First-principles data

Formula, Theory, Remark, Activation barrier from the adsorbed reactant [eV]
the reaction CH3C(C)CH3* → CH3C(C)CH2* + H* on Ru(10-11), optB88-vdW//rev-vdW-DF2, the same calculation in rev-vdW-DF2 missed its lab check, 0.38
reaction HfI* → Hf* + I* on Si-terminated HfSi(210) (axes b < c < a), r2SCAN+rVV10//rev-vdW-DF2, the same calculation in rev-vdW-DF2 missed its lab check; the top lies below the separated reactants or products, 1.00